[r2SCAN+rVV10] fluorinated monoclinic ZrO₂(1̄11) surface at a F coverage of 18.0 nm⁻², reaction Zr(acac)* + F* + Sn(acac)2(g) → Zr(acac)2* + SnF(acac)(g) at a top Zr atom (originally bonded to 6 F; already out on the surface, 6.4 Å from its lattice site), rebuilt surface geometry, in-plane cell area 1.33 nm² (remark: not checked against measurements; includes a rearrangement of the surface; the last uptake includes an O atom's return to its site; the surface has many rebuilt forms, and lower ones may exist; the surface is metastable, as it has a lower form): ΔE of ligand uptake = -0.98 eV
[HSE06 on r2SCAN+rVV10 geometries] wurtzite AlN doped with Hf (6.25% of cation sites), charge-compensated by cation vacancies (2.08% of cation sites), Al₄₄Hf₃N₄₈ SQS (one configuration), (0001) film strained biaxially by 0%, homogeneous +P to -P or reverse switching through the layered hexagonal structure (remark: not checked against measurements): ΔE_sw (switching barrier) = 351.0 meV per formula unit
[HSE06] beta-gallium oxide (C2/m), nearest-neighbor Al(Ga)–Li(Ga) pair, charge +1, spin 3/2, on the Ga site with 4 O at a mean 1.84 Å and the Ga site with 6 O at a mean 2.00 Å, about C1 symmetry, nucleus: O with 3 Ga at 1.85 to 2.01 Å, 4.93 Å from the atom with the most spin (remark: the ground state is unsure): isotropic hyperfine interaction with the oxygen-17 nucleus = -12.1 MHz, ¹⁷O dipolar hyperfine coupling T (A∥ = a_iso + 2T) = -8.27 MHz, ¹⁷O C_Q = 3.24 MHz, η_Q = 0.11, atomic spin population (Voronoi partitioning) = 0.140 electrons, s-orbital spin population in the atom's PAW sphere = 0.005 electrons
[r2SCAN on r2SCAN+rVV10 geometries] clean Si₀.₅Ge₀.₅(100)-p(2×2) with buckled dimers, Si atom (bonded to 3 Cl and Si, and to Ge of the surface) of intact adsorbed Si2Cl6, θ = 0.82 nm⁻² (remark: one random arrangement of the alloy; at best metastable, as a reacted form is lower): net Bader charge of the silicon atom in the ground state = 2.06 e, Si Bader charge (core-hole state, incl. hole charge) = 1.08 e, adsorbate Bader electron gain in the core-hole state (overstates charge transfer) = 0.65
[r2SCAN molecular dynamics] bare Mo(110) surface, one impact of a neutral 25 eV Ne atom, arriving at 90° to the surface plane, directed at a point 0.1 Å from the highest molybdenum atom, line of approach 0.10 Å from top Mo and 1.47 Å from Mo 2.1 Å down from the top, target at 0 K, depths beneath the host's outermost atom, negative toward the vacuum (remark: one trajectory, not a mean): kinetic energy (KE) of the bombarding particle after 0.8 fs = 25.01 eV, kinetic energy (KE) of the bombarding particle after 5 fs = 24.97 eV, kinetic energy (KE) of the bombarding particle after 9.3 fs = 24.75 eV, kinetic energy (KE) of the bombarding particle after 13.5 fs = 22.13 eV, kinetic energy (KE) of the bombarding particle after 18.4 fs = 1.38 eV, kinetic energy (KE) of the bombarding particle after 22.1 fs = 6.95 eV
[r²SCAN] non-crystalline In–Ga–Zn oxide with [In]:[Ga]:[Zn] = 3:2:1, O atom (bonded to 2 In and 1 Ga; 3.12 Å from the defect) at an O vacancy holding one H (charge +1; as H on metal; the missing O was bonded to 2 In, 1 Ga and 1 Zn; nearest metals Ga at 1.9 Å, Zn at 2.1 Å, In at 2.3 Å, In at 2.7 Å and In at 3.2 Å) (remark: such values missed their lab check; a learned potential made the glass): ¹⁷O quadrupole coupling constant (C_Q) = 4.41 MHz, asymmetry parameter η of the electric field gradient tensor = 0.78
[r²SCAN] anatase TiO₂ (I41/amd) with a 0.781% F fraction on the O sublattice (4.6×10²⁰ cm⁻³), periodic array of neutral dopants, at the undoped r2SCAN lattice, site symmetry mm2 (remark: not checked against measurements): mean F nearest-neighbour bond length = 2.106 Å, shortest F nearest-neighbor distance = 2.054 Å, maximum nearest-neighbour distance of F = 2.210 Å, off-site displacement of the fluorine atom = 0.11 Å, average bond length of the replaced host atom before doping = 1.951 Å
[RPBE at r2SCAN's lattice] monoclinic HfO2 (P21/c), Si on Hf's site next to interstitial Cu, charge 0, C1 symmetry, local vibrational mode: the 2nd highest of 2, mainly a stretch of O-Si (remark: its lab check passed, but had no case like this): harmonic frequency = 888 cm-1
[r2SCAN ΔSCF on r2SCAN+rVV10 geometries] α-cristobalite SiO₂(101) with 4.9 Q³ silanols/nm², O atom (in C6H15O6Si; bonded to 2 O) of the adsorbed product of the step O-Si(OEt)3* + O3 → O-Si(OEt)2(OCHMe-OOOH)* (earlier: Si(OEt)4 binds at O-H and loses OEt as EtOH), θ = 0.61 nm⁻² (remark: its lab check passed, but had no case like this; the product may have lower forms): O 1s core-level shift excluding final-state screening, relative to the same line of the substrate = 3.35 eV
[r²SCAN] Li on Ta's site in amorphous Cu50Ta50, mean over sites (remark: this method missed its lab check; a learned potential made the glass; some hops end in hardly any well; only 1 site gave a value; sites were chosen for an easy hop of the host's atom): vacancy-hop activation energy relative to Ta self-diffusion (migration barrier difference minus binding energy) = -0.92 eV
[r2SCAN on HSE06 geometries] 3C-silicon carbide, Ni(Si), 3C polytype, charge -1, spin 3/2, about Td symmetry, nucleus: Si with 4 C at 1.85 to 1.90 Å, 3.07 Å from the atom with the most spin, mean of 12 alike: atomic spin population (Voronoi partitioning) = 0.015 electrons
[TASK on r2SCAN geometries] GaP (space group F-43m) doped with 3.9×10²⁰ cm⁻³ S occupying 1.56% of the P sublattice, without spin-orbit coupling, periodic arrangement of neutral dopant atoms, undoped bulk r2SCAN cell dimensions (remark: not checked against measurements; the sampled k-points may miss some valleys): ε_F − ε_c = 0.140 eV
[r²SCAN] non-crystalline In–Ga–Zn oxide with [In]:[Ga]:[Zn] = 4:2:3, O atom (bonded to 1 In and 2 Zn; to 2 In and 2 Zn without the defect; 3.04 Å from the defect) at an O vacancy holding one H (charge -1; as H on metal; the missing O was bonded to 3 In and 1 Zn; nearest metals In at 2.0 Å, In at 2.0 Å, Zn at 2.3 Å, In at 2.7 Å and Zn at 3.2 Å) (remark: such values missed their lab check; a learned potential made the glass; it may ionize in a larger cell; metals trap two of the electrons, and in HSE06 such forms are almost never as stable as charge +1): ¹⁷O quadrupole coupling constant (C_Q) = 3.15 MHz, asymmetry parameter η of the electric field gradient tensor = 0.43
[RPBE ΔSCF on r2SCAN+rVV10 geometries] TiN(111) with a full NH adlayer extending the nitrogen sublattice, O atom (bonded to O, and to Ti of the surface; one of 2 alike) of intact adsorbed O2, θ = 1.08 nm⁻² (remark: its lab check passed, but had no case like this; an idealized termination; a bond of the surface opens): O 1s binding energy (referenced to the Fermi level, calibrated to one measured line) = 531.00 eV
[r²SCAN] P in place of Mo at the coincidence heterointerface of tetragonal MoSi₂(110) and TiN(001), interfacial solute density of one atom per 1.06 nm², 6:12 surface cells in coincidence at 1.7°, TiN side strained by 2.7% and -3.8% (remark: this method missed its lab check; an idealized interface, with no sites tried inside the TiN): effect of solute on work of separation, per solute atom, Rice-Wang (positive = cohesion-enhancing, negative = embrittling), TiN-side fracture surface carrying the solute = -0.36 eV, change in ideal work of separation per unit area on solute segregation, solute remaining on the TiN surface = -0.05 J/m2
[r²SCAN] RuAl (ruthenium aluminide) (Pm3̄m), vacancy-assisted Nb migration, substituting for Al, as a complex with a vacant Al site: Bader charge on Nb at the saddle point = 1.29 e, magnetic moment of Nb at the transition state = 0 μB, saddle-point relaxation volume = 4.5 Å3, nearest niobium-ruthenium distance at the transition state = 2.39 Å
[r²SCAN] Al₃Ru₂ (I4/mmm), Ru vacancy (V(Ru)) diffusion, self-diffusion, element-rich limits from the pure elements or the onset of spontaneous vacancy formation, other compounds neglected (remark: this method missed its lab check; diffusion in real samples may be far faster): activation energy of diffusion with equilibrium vacancies, Ru-rich = 5.73 eV, activation energy of diffusion with equilibrium vacancies, Al-rich = 3.81 eV
[LAK on r2SCAN geometries] non-crystalline In–Ga–Zn oxide with [In]:[Ga]:[Zn] = 4:1:1, In atom (bonded to 5 O at 2.07 to 2.25 Å), quenched, defect-free, sample ID 6 (remark: such values missed their lab check, which had only other elements; a learned potential made the glass): ¹¹⁵In quadrupolar coupling constant C_Q = 328 MHz
[PBEsol] Zn/Rh(111) (single adatom, B step, triangular microfacet): nearest-neighbor Rh distance at the step foot = 2.50 Å, Bader partial charge at the base of the step = 0.33 e, absolute Hirshfeld spin magnetic moment at the base of the step = 0.00 μB
[HSE06 on r2SCAN+rVV10 geometries] polar Pca2₁ ZrO₂ with cation-site fractions of 6.25% Ba and 12.5% Ta, at zero stress, one Zr₂₆Ta₄Ba₂O₆₄ SQS realization, spatially uniform switching, roles of polar and spacer layers exchanged (remark: not checked against measurements): ΔE_sw (switching barrier) = 31.0 meV per formula unit
[DD-PBE0 on HSE06 geometries] monoclinic zirconia (P2₁/c), nearest-neighbor Nb(Zr)–Y(Zr) pair, charge +1, spin 1/2, about C1 symmetry, nucleus: Zr with 7 O at 2.03 to 2.34 Å, 2.17 Å from the atom with the most spin: C_Q(⁹¹Zr) = 24.4 MHz, atomic spin population (Voronoi partitioning) = -0.015 electrons
[HSE06 on r2SCAN geometries] Ga-Zn-O in the amorphous phase (Ga:Zn at. ratio 5:1), Ga atom (bonded to 4 O; 3.26 Å from the defect) at interstitial H (charge -1; as a hydroxyl; nearest metals Ga at 2.4 Å, Ga at 2.5 Å, Ga at 2.6 Å, Ga at 3.1 Å and Ga at 3.2 Å) (remark: such values missed their lab check; a learned potential made the glass; metals trap two of the electrons; includes a lasting rearrangement of the glass): NQCC C_Q for Ga-71 = 20.5 MHz
[RPBE//r2SCAN+rVV10] Pd(111) with 1.0×10¹⁴ cm⁻² Cl adsorbed on the terrace, etch step *PdCl + *Cl → PdCl2(g) (the Pd is an adatom, and takes Cl from the terrace), surface unit cell of 1.05 nm² (remark: not checked against measurements; its electronic state is in doubt): energy of reaction to the adsorbed products, desorption energy not included = -0.40 eV
[r2SCAN+rVV10] clean (0001)-oriented surface of La₂O₃ in the hexagonal phase, ligand transfer O* + SF4 → O-SF3* + F*, which hands F to a top La atom (originally bonded to 6 O), surface unit cell of 1.20 nm²: zero-point correction to the activation barrier from the adsorbed state = 0.00 eV, zero-point energy correction to the transition-state energy, relative to the separated reactants = 0.00 eV, change in zero-point energy on adsorption, before reaction = 0.01 eV, zero-point vibrational energy correction to the reaction energy, separated reactants to product = 0.02 eV
[r2SCAN+rVV10] polar Pca2₁ Hf₀.₅Zr₀.₅O₂ with cation-site fractions of 3.12% Ca and 3.12% W, cell relaxed to zero stress, single Hf₁₅Zr₁₅CaWO₆₄ SQS, all units switched together via the tetragonal structure: mean anion shift relative to the cation sublattice = 0.569 Å, effective charge per anion over the polarisation reversal path = -1.96 e
[LDA on r2SCAN+rVV10 geometries] a free-standing (110) film of 6 cation layers cut from rutile (P42/mnm) TiO2, 2×1 cell, bare, doped with 1 Sr for Ti and 1 O vacancy per 38 Å² cell, dopants in the outermost cation layer (remark: not checked against measurements): solution energy (taking up rock-salt SrO and giving off rutile TiO2) = -0.656 eV per Sr, dopant-induced shift in the vacuum-level step ΔE_vac (dopant side minus far side) = -1.07 eV
[HSE06 ΔSCF on r2SCAN+rVV10 geometries] hydroxylated α-Al2O3(0001), with 15.3 bridging OH per nm², N atom (in a molecule with no bond to the surface; bonded to 2 H and C; accepting an H bond from O) of intact adsorbed (3-aminopropyl)triethoxysilane, coverage 0.73 per nm² (remark: not checked against measurements): core-level N 1s binding-energy shift (relative to N bonded to 2 H and C in gaseous APTES) = -0.68 eV
[PBEsol on HSE06 geometries] wurtzite AlN (P63mc), Ga on Al's site next to Mg on Al's site, charge 0, spin 1/2, about Cs symmetry, nucleus: N with 2 Al at 1.90 Å, 1 Ga at 1.96 Å and 1 Mg at 2.24 Å, with the most spin: ¹⁴N isotropic hyperfine coupling constant = 9.33 MHz, dipolar hyperfine coupling T of ¹⁴N (A∥ = A_iso + 2T) = 19.0 MHz, C_Q(¹⁴N) = 2.61 MHz, atomic spin population (Voronoi partitioning) = 0.406 electrons
[G0W0@ωB97X-D3(BJ)//ωB97X-D3(BJ)] gaseous SnH3(iPr), name: trihydrido(isopropyl)tin (remark: not checked against measurements): electron binding energy of occupied level 2, numbered downward from the highest with degenerate levels taken together = 11.5 eV, electron binding energy of occupied level 3, numbered downward from the highest with degenerate levels taken together = 12.4 eV, electron binding energy of occupied level 4, numbered downward from the highest with degenerate levels taken together = 12.4 eV, electron binding energy of occupied level 5, numbered downward from the highest with degenerate levels taken together = 13.8 eV, electron binding energy of occupied level 6, numbered downward from the highest with degenerate levels taken together = 14.3 eV, electron binding energy of occupied level 7, numbered downward from the highest with degenerate levels taken together = 14.8 eV
[r2SCAN on HSE06 geometries] C (Fd-3m), Co on C's site, charge -2, spin 3/2, about Td symmetry, nucleus: C with 4 C at 1.52 to 1.54 Å, 5.06 Å from the atom with the most spin, mean of 12 alike: atomic spin population (Voronoi partitioning) = 0.004 electrons
[r²SCAN] In-Zn-O in the amorphous phase (In:Zn at. ratio 1:2), O atom (bonded to 2 In and 2 Zn; to 1 In and 3 Zn without the defect; 3.72 Å from the defect) at interstitial H (charge +1; as a hydroxyl; nearest metals Zn at 2.3 Å, In at 2.7 Å, Zn at 2.8 Å, In at 2.9 Å and Zn at 3.0 Å) (remark: not checked against measurements; a learned potential made the glass; includes a lasting rearrangement of the glass; without the cell's charged background, about 0.2 eV higher per unit of positive charge; with the core hole its sign may differ): initial-state O 1s core-level binding energy shift relative to the O average in the defect-free film = -0.21 eV, O 1s binding energy shift in the initial-state approximation, relative to the same atom without the defect = -0.39 eV
[LC-ωPBE-D3(BJ)/SMD//B3LYP-D4] the aqueous oxidation of the Si-Si bond of SiH(SiH3)F-SiH3 (a cluster model of silicon) by ClO⁻, 3 further explicit waters, etchant at 1 mol/L, multistep oxidation (remark: this method missed its lab check; no saddle was found, so a constrained structure stands in for it): ΔG‡(TS1) vs. separated reactants (Si–O formation, 25 °C) = 40.1 kJ mol⁻¹